Computed values

formula  symmetry  system  functional  remark  result
silicon  -  complex formed by substitutional platinum and substitutional gallium, spin-polarized, total moment 0 μB at charge state +1 and 1 μB at charge state 0  HISS  -  mass-weighted displacement ΔQ between the charge states (+1/0) 2.73 amu^½ Å; largest displacement of an atom between the charge states (+1/0) 0.14 Å
monoclinic hafnium oxide  P2$_1$/c, monoclinic  carbon-for-oxygen substitution, O site with Hf coordination number 4 and average bond distance 2.20 Å, supercell moment 1 μB for charge +1, 0 μB for charge 0, metastable atomic arrangement for charge +1  HISS  one charge is never the lowest (negative U)  mass-weighted displacement ΔQ between the charge states (+1/0) 2.94 amu^½ Å; largest displacement of an atom between the charge states (+1/0) 0.15 Å
monoclinic gallium oxide  -  manganese-for-gallium substitution, gallium site having 6 oxygen neighbours, mean distance 2.00 Å, excess of spin-up over spin-down worth 3 μB at charge +1 and 4 μB at charge 0  r2SCAN  -  mass-weighted displacement ΔQ between the charge states (+1/0) 1.98 amu^½ Å; largest displacement of an atom between the charge states (+1/0) 0.23 Å
gallium nitride  -  molybdenum in an interstitial position, net spin moment: 0 μB for charge +4, 1 μB for charge +3, metastable defect configuration for charge +3  r2SCAN  a lower electronic state was found  mass-weighted displacement ΔQ between the charge states (+4/+3) 3.30 amu^½ Å; largest displacement of an atom between the charge states (+4/+3) 0.21 Å
sinoite (disilicon dinitride oxide)  -  missing silicon atom, net spin moment: 1 μB for charge -1, 0 μB for charge -2, metastable defect configuration for charge -2  HSE06  one charge is never the lowest (negative U)  mass-weighted displacement ΔQ between the charge states (-1/-2) 1.31 amu^½ Å; largest displacement of an atom between the charge states (-1/-2) 0.14 Å
β-silicon nitride  -  osmium-for-silicon substitution, spin-polarized, total moment 0 μB at charge state 0 and 1 μB at charge state -1  DD-r2SCAN  -  mass-weighted displacement ΔQ between the charge states (0/-1) 2.09 amu^½ Å; largest displacement of an atom between the charge states (0/-1) 0.15 Å
4H-silicon carbide  -  copper-for-silicon substitution, hexagonal Si site, spin moment 2 μB in charge state -1 and 1 μB in charge state -2  HISS  -  mass-weighted displacement ΔQ between the charge states (-1/-2) 0.78 amu^½ Å; largest displacement of an atom between the charge states (-1/-2) 0.06 Å
α-quartz silica  -  complex formed by hydrogen in an interstitial position and a boron-for-silicon substitution, spin-polarized, total moment 1 μB at charge state +1 and 0 μB at charge state 0  HSE06  -  mass-weighted displacement ΔQ between the charge states (+1/0) 4.43 amu^½ Å; largest displacement of an atom between the charge states (+1/0) 0.63 Å
sapphire (alumina)  -  antimony-for-aluminum substitution, net spin moment: 1 μB for charge -3, 0 μB for charge -4, metastable defect configuration for charge -4  HISS  one charge is never the lowest (negative U); an unsure charge correction  mass-weighted displacement ΔQ between the charge states (-3/-4) 3.05 amu^½ Å; largest displacement of an atom between the charge states (-3/-4) 0.23 Å
InGaZnO4  P2/m  vacancy of O next to interstitial H, with its cations ordered, on the O site with 3 In + 1 Zn neighbours at a mean 2.12 Å, net spin 1 μB at charge +2 and 0 μB at charge +1, in a metastable form at charge +1  HISS  one charge is never the lowest (negative U); the pair isn't bound at some charges  mass-weighted displacement ΔQ between the charge states (+2/+1) 7.06 amu^½ Å; largest displacement of an atom between the charge states (+2/+1) 0.77 Å
germanium  -  substitutional cobalt, spin-polarized, total moment 2 μB at charge state -1 and 3 μB at charge state -2  r2SCAN  depends on the cell's size; this level is far from its measurements  mass-weighted displacement ΔQ between the charge states (-1/-2) 1.04 amu^½ Å; largest displacement of an atom between the charge states (-1/-2) 0.03 Å